Simulation summary

In and Lu co-doped wurtzite AlN (4.17% and 4.17% of cation sites, respectively) (fully relaxed Al44In2Lu2N48 supercell, one special quasi-random structure) was studied in r²SCAN+rVV10 (remark: this method missed its lab check), where its electromechanical coupling kt² equals 7.5 %.
wurtzite Al0.67Sc0.33N with Y on 8.33% of the cation sites ((0001) film at +3% biaxial strain, one quasi-random Al28Sc16Y4N48 cell) was studied in r²SCAN+rVV10 (remark: this method missed its lab check; functionals disagree widely), where its electromechanical coupling kt² equals 40.5 %.
w-Al0.83Sc0.17N:Gd with Gd at 4.17% of cation sites (fully relaxed Al38Sc8Gd2N48 supercell, one special quasi-random structure) was studied in HSE06 (remark: the same calculation in r2SCAN+rVV10 missed its lab check), where its electromechanical coupling kt² equals 12.1 %.
Mg and Hf co-doped wurtzite GaN (8.33% and 8.33% of cation sites, respectively) (fully relaxed Ga40Mg4Hf4N48 supercell, one special quasi-random structure) was studied in LDA (remark: not checked against measurements), where its electromechanical coupling kt² equals 4.6 %.